Simulation summary

Ca<sub>6</sub>CuSn<sub>2</sub>N (No. 225), temperature: 600, doping: 19 by r2SCAN's bands with HSE06's correction to the gap (with spin-orbit coupling) → calculated band gap with spin-orbit coupling, negative for an overlap 0.79 eV
Zr<sub>2</sub>FeNiSb<sub>2</sub> (No. 122), temperature: 600, doping: 21 by r2SCAN's bands with HSE06's correction to the gap (with spin-orbit coupling) → calculated band gap with spin-orbit coupling, negative for an overlap 0.94 eV